* Si, (311) slab, H-capped slab of thickness 13.1 Å: GGA-PBEsol electron affinity 3.89 eV
* HfNi11P in C2/m, neutral vacancy on the Ni sublattice (VNi) (next to 1 Hf, 12 Ni and 1 P), 26-atom supercell: GGA-PBEsol density of states within about 0.4 eV of the Fermi level 1.363 states/eV per atom
* AgCuIn2S4 in I-42m, (100) slab, film thickness 14.1 Å: HSE06 electron affinity 5.40 eV
* CdSn4Te5 in I4/m, (100) slab, film thickness 4.9 Å: GGA-PBEsol density of states within about 0.2 eV of the Fermi level 0.334 states/eV per atom
* ScZrZn2 in Cmcm, (010) slab, film thickness 9.3 Å: r²SCAN+D3(BJ)-ATM work function 3.97 eV
* Ti6NO in P-31c: GGA-PBEsol (remark: without LO-TO splitting) highest zone-center phonon 571 cm⁻¹
* RuIn2BiO8 in Cmmm, neutral vacancy on the In sublattice (VIn), 24-atom supercell: r²SCAN density of states within about 0.4 eV of the Fermi level 0.223 states/eV per atom, spin polarisation near the Fermi level -7.28 %, net spin moment of the cell 0.957 μB, largest spin moment on one atom 0.351 μB
* NaAlSi in P4/nmm, (100) slab, film thickness 10.3 Å: LDA work function 3.73 eV
* CdHgZn2Te4 in Cm, (010) slab, film thickness 8.8 Å: PBEsol+D3(BJ) calculated band gap 1.67 eV
* Ta4Mo in R-3m, (0001) slab, film thickness 9.4 Å: r²SCAN density of states within about 0.2 eV of the Fermi level 1.207 states/eV per atom
* AuAsTe in C2/m, (100) surface, 11.9 Å film: GGA-PBEsol mean distance to the nearest neighbour 2.577 Å, distance between the film's outermost nuclei 9.322 Å, shortest distance between two atoms 2.529 Å
* LiPoO2Br in P21/m: PET-MAD-S 1.6 (machine-learned potential) shear modulus (Hill average) 20.74 GPa, Young's modulus (Hill average) 53.22 GPa, Poisson's ratio (Hill average) 0.283, longitudinal speed of sound in a polycrystal 3.432 km/s, transverse speed of sound in a polycrystal 1.888 km/s, elastic Debye temperature 236.0 K
* AlB2-type YSi2, In on the Y site (InY), substituted fraction x = 1/8: rMS-RPBEl substitution energy 3.46 eV
* Cs2PbCd2Se4 in C2/m: HSE06 electron effective mass 0.41 electron masses
* stannite Cu2CdGeSe4 in I-42m, Ga substituting for Ge, 1 in 4: HSE06 calculated gap between filled and empty levels 0.000 eV
* Pd4Pt2AlIn in I4/mmm: SevenNet-0 (machine-learned potential) shear modulus (Hill average) 46.26 GPa, Young's modulus (Hill average) 127.7 GPa, highest zone-centre vibration of the computed cell 188.3 cm⁻¹, energy of mixing from Pd6AlIn and Pt6AlIn in the Fm-3m structure -20.70 meV/atom, Poisson's ratio (Hill average) 0.380, longitudinal speed of sound in a polycrystal 4.357 km/s
* orthorhombic MgSiN2 in Pna21, Mn substituting for Mg, 1 in 8: LDA+U net spin moment of the cell 5 μB, largest spin moment on one atom 4.437 μB
* CaScPt2Ga2 in P-3m1: optB88-vdW density of states within about 0.2 eV of the Fermi level 0.568 states/eV per atom
* MoVS2Se2 in P-6m2, neutral Se on the Mo site (Se_Mo), 24-atom supercell: r²SCAN+D3(BJ) mean outward shift of the defect site's first shell of neighbours 0.126 Å, largest shift of a host atom 0.179 Å
* HfZrVS6, Ta substituting for V in a sheet, 1 in 4: r²SCAN calculated widest gap near the Fermi level 0.304 eV, calculated gap between filled and empty levels 0.000 eV
* MgLaSn in P63/mmc, Ag on the Mg site (AgMg), substituted fraction x = 1/12: LDA (remark: doubtful: it includes the strain energy of another functional's geometry) substitution energy 0.02 eV
* CaMg2AsSb in P3m1, (11-20) slab, film thickness 13.5 Å: r²SCAN electron affinity 2.95 eV
* ZrCu2Zn in Fm-3m, neutral vacancy on the Cu sublattice (VCu), 32-atom supercell: r²SCAN mean outward shift of the defect site's first shell of neighbours -0.065 Å, largest shift of a host atom 0.157 Å
* Al5P2As2Sb in R3m, (11-20) surface, 8.0 Å film: GGA-PBEsol ionization energy 5.21 eV